DFT results

## InGaZnO4 in P2/m, vacancy of In next to a vacancy of O, Ga and Zn ordered in rows, charge 0, spin 1/2, on the In site with 6 O at a mean 2.19 Å and the O site with 3 In and 1 Zn at a mean 2.12 Å, about Cs symmetry, nucleus: In with 6 O at 2.09 to 2.26 Å, 2.22 Å from the atom with the most spin, mean of 2 alike
PBEsol on HSE06 geometries results
quadrupole coupling eQVzz/h of ¹¹⁵In: 136 MHz
net spin on the atom (in its Voronoi cell): -0.004 electrons

## α-quartz SiO2 in P3_221, complex formed by Mg substituting for Si and an O vacancy (MgSi–VO), charge +1, spin 1/2, about C1 symmetry, nucleus: Mg with 3 O at 1.80 to 1.96 Å, part of the defect, 1.96 Å from the atom with the most spin
PBEsol on HSE06 geometries results
remark: HSE06, which gave the structure, may spread the hole too far; the isotropic part lacks core polarization
isotropic ²⁵Mg hyperfine coupling a: 3.78 MHz
axial ²⁵Mg hyperfine coupling b (A∥ = a + 2b): -0.17 MHz

## amorphous HfO2 with 6.7 F per nm², reaction Hf* + 4 F* + 2 Sn(acac)2(g) → Hf vacancy + HfF2(acac)2(g) + 2 SnF(acac)(g) at a top Hf atom (originally bonded to 5 F and 1 O), 1.19 nm² cell
r2SCAN+rVV10 results
remark: this method missed its lab check on which materials etch; one patch of a glass that a learned potential made; the surface is metastable, as it has a lower form
overall reaction energy per atom removed: 3.28 eV